* Sr2Ir4InGe3 (space group C222), As replacing Ge (4-fold site), 1 in 9: PBEsol N(E) within ~0.4 eV of EF 0.458 states/eV per atom